Simulation summary

Q: What does r²SCAN give for ordered AgTe0.5Se1.5 (No. 71)?
A: The Ag 4d contribution to N(E_F) in states per eV per Ag atom is 0.13, the Te 5s contribution to N(E_F) in states per eV per Te atom is 0.051, the Te 5p contribution to N(E_F) in states per eV per Te atom is 0.15 and the Se 4p contribution to N(E_F) in states per eV per Se atom is 0.34.

Q: What does r²SCAN+U give for NbNpBa2O6 (No. 12)?
A: The calculated E_g^dir is 0.70 eV and the calculated band gap including spin-orbit coupling is 0.45 eV.

Task: estimate the r²SCAN+rVV10 result for AlYS3 (No. 40).
Answer: CBM effective mass 0.73 mₑ

Q: What does r²SCAN give for MgZrPd2Bi2 (I-42d)?
A: The minimum Zr–Pd interatomic distance is 2.76 Å, the minimum Pd–Bi interatomic distance is 2.79 Å and the minimum Mg–Pd interatomic distance is 2.85 Å.

Q: What does r²SCAN+U give for CrCs2IF6 (No. 139)?
A: The mean Cs Bader volume is 37.3 Å^3, the mean Cr Bader volume is 7.5 Å^3, the mean I Bader volume is 34.7 Å^3 and the mean F Bader volume is 15.9 Å^3.

Task: estimate the r²SCAN result for Na2PbTeO6 (Pnn2).
Answer: volume per atom 13.2 Å3/atom

Q: What does HSE06 give for GaKP2S7 (No. 5)?
A: The calculated E_g^dir is 3.12 eV and the calculated band gap including spin-orbit coupling is 3.10 eV.

Q: What does r²SCAN+rVV10 give for Mg4ZnO6H2 (No. 164)?
A: The valence-band separation E_v1 − E_v2 is 0.00 eV.

Q: What does r²SCAN give for AlIn3Ba3 (No. 12)?
A: The mean net atomic charge of Ba from Bader analysis is 1.15 e, the mean net atomic charge of In from Bader analysis is -1.10 e and the mean net atomic charge of Al from Bader analysis is -0.14 e.

Task: estimate the r²SCAN result for RbAg2PO4 (I-42m).
Answer: in-plane electron effective mass m*_ab 0.39 mₑ and electron effective mass along the c axis 0.47 mₑ

Task: estimate the r²SCAN result for Zr3CuO (Cmcm).
Answer: magnitude of C_Q(O) 0.378 MHz and highest nuclear quadrupole resonance frequency of oxygen 0.101 MHz

Q: What does r²SCAN give for AgEuSeF (No. 129)?
A: The bare plasma frequency ω_pl is 0.72 eV, the root-mean-square Fermi velocity is 1.40 ×10⁵ m/s, the figure of merit ρ_0λ is 296 ×10⁻¹⁶ Ω m², the plasma frequency along the direction where it is lowest is 0.61 eV, the maximum plasma frequency is 0.77 eV and the resistivity–mean free path product along the best axis is 252 ×10⁻¹⁶ Ω m².

Task: estimate the r²SCAN result for BaZnGaAl2 (I4mm).
Answer: mean imaginary part of the interband dielectric function from 800 to 2500 nm 24

Task: estimate the r²SCAN result for C14 Laves phase Ag2K.
Answer: CIELAB lightness 82, redness (a*) -3, CIELAB b* (+ yellow, − blue) -2 and C* (CIELAB color) 4

Q: What does r²SCAN + spin-orbit coupling give for ordered Rb0.8K0.2F (No. 87)?
A: The valence-band spin splitting is 0.00 meV, the valence-band spin-splitting constant is 0.00 eV Å, the spin-orbit-induced spin splitting in the conduction band is 0.00 meV and the conduction band spin splitting parameter α_c is 0.00 eV Å.

Task: estimate the r²SCAN+rVV10 result for C7H10ClN (No. 29).
Answer: minimum H–N interatomic distance 1.04 Å, minimum C–H interatomic distance 1.08 Å, shortest C–C bond length 1.39 Å and minimum H–Cl interatomic distance 2.09 Å

Task: estimate the r²SCAN result for RuMn2Si (No. 25).
Answer: net magnetic moment μ 0.00 μ_B/atom

Q: What does r²SCAN+rVV10 give for CH7N7O4 (No. 7)?
A: The calculated band-gap energy is 2.51 eV.

Q: What does r²SCAN give for Sr2Mg5Zn3 (Cmc21)?
A: The bare plasma frequency ω_pl is 3.46 eV, the root-mean-square Fermi velocity is 4.34 ×10⁵ m/s, the figure of merit ρ_0λ is 19.6 ×10⁻¹⁶ Ω m², the plasma frequency along the direction where it is lowest is 2.38 eV, the maximum plasma frequency is 4.58 eV and the resistivity–mean free path product along the best axis is 11.9 ×10⁻¹⁶ Ω m².

Q: What does r²SCAN give for TiV5Pd2 (P-4m2)?
A: The largest local spin moment inside an integration sphere is 0.90 μB, the avg. spin splitting (VBM − 1 eV to VBM) is 0.016 eV and the average spin splitting within 1 eV above the conduction band minimum is 0.046 eV.

Task: estimate the r²SCAN result for PtPd2Ba4O10 (No. 14).
Answer: mean Ba Bader volume 23.3 Å^3, mean Pd Bader volume 11.1 Å^3, mean Pt Bader volume 12.2 Å^3 and mean O Bader volume 13.2 Å^3

Task: estimate the r²SCAN result for Hf2ZrS (Cmcm).
Answer: n(Hf 5d) per atom summed over filled states 3.2, occupied Hf 5d band center relative to the Fermi level -2.16 eV, n(Zr 4d) per atom summed over filled states 3.1, occupied Zr 4d band center relative to the Fermi level -1.85 eV, n(S 3p) per atom summed over filled states 4.4 and occupied S 3p band center relative to the Fermi level -6.36 eV

Q: What does r²SCAN + spin-orbit coupling give for In3MgNa3Cl8 (No. 166)?
A: The valence-band spin splitting is 0.00 meV, the valence-band spin-splitting constant is 0.00 eV Å, the spin-orbit-induced spin splitting in the conduction band is 0.00 meV and the conduction band spin splitting parameter α_c is 0.00 eV Å.

Task: estimate the r²SCAN + spin-orbit coupling result for Ir3NiCo4 (No. 12).
Answer: magnetocrystalline anisotropy K 24.8 MJ/m³, magnetocrystalline anisotropy energy 3.1 meV per magnetic atom, μ₀H_a 47 T, magnetic hardness parameter 4.22, theoretical maximum energy product 348 kJ/m³ and spin contribution to the magnetization 1.32 T

Q: What does r²SCAN give for NaClO2 (No. 15)?
A: The E above hull is 339 meV atom⁻¹, the atomisation energy per atom is 2.74 eV/atom and the density ρ is 2.55 g/cm³.
When NaClO2 (C2/c) is measured, the density is 2.468 g/cm³.

Q: What does r²SCAN give for Ti4ScN5 (No. 71)?
A: The mean Sc Bader volume is 8.1 Å^3, the mean Ti Bader volume is 7.8 Å^3 and the mean N Bader volume is 11.7 Å^3.

Q: What does r²SCAN give for PtFe4W (No. 216)?
A: The n(W 5d) per atom summed over filled states is 5.0, the occupied W 5d band center relative to the Fermi level is -2.99 eV, the n(Fe 3d) per atom summed over filled states is 6.8, the occupied Fe 3d band center relative to the Fermi level is -2.71 eV, the n(Pt 5d) per atom summed over filled states is 8.9 and the occupied Pt 5d band center relative to the Fermi level is -4.02 eV.

Q: What does r²SCAN+rVV10 give for LaYPTe (R3m)?
A: The bare plasma frequency ω_pl is 2.85 eV, the root-mean-square Fermi velocity is 3.91 ×10⁵ m/s, the figure of merit ρ_0λ is 25.2 ×10⁻¹⁶ Ω m², the plasma frequency along the direction where it is lowest is 0.99 eV, the maximum plasma frequency is 3.42 eV and the resistivity–mean free path product along the best axis is 17.9 ×10⁻¹⁶ Ω m².

Q: What does r²SCAN+rVV10 give for Pt2RhSe6 (C2/m)?
A: The V_zz(Rh) is 3.68 ×10²¹ V/m² and the asymmetry parameter η of the Rh EFG tensor is 0.31.

Task: estimate the r²SCAN shifted to the HSE06 gap result for CuDyS2 (No. 62) (remark: 4f levels left out).
Answer: calculated absorption threshold measured from the band-gap energy 0.31 eV, photon energy at which the direct absorption coefficient reaches 10 μm⁻¹ 3.26 eV, α_direct at λ = 589 nm 0.00 per μm and photovoltaic efficiency limit of a 0.5 μm film from direct optical transitions 5.3 %

Q: What does r²SCAN+rVV10 give for the 121Sb nuclear gamma resonance (NGR) spectrum of Eu2SrSbBr3 (No. 123)?
A: The Sb isomer shift δ (vs. InSb) is 1.56 mm/s, the quadrupole coupling eQV_zz at the Sb site is -0.31 mm/s, the V_zz(Sb) is 0.72 ×10²¹ V/m² and the asymmetry parameter η of the Sb EFG tensor is 0.00.

Task: estimate the r²SCAN+rVV10 result for the 121Sb nuclear gamma resonance (NGR) spectrum of ThSbSe (No. 129).
Answer: Sb isomer shift δ (vs. InSb) -0.52 mm/s, quadrupole coupling eQV_zz at the Sb site 11.81 mm/s, V_zz(Sb) -26.9 ×10²¹ V/m² and asymmetry parameter η of the Sb EFG tensor 0.00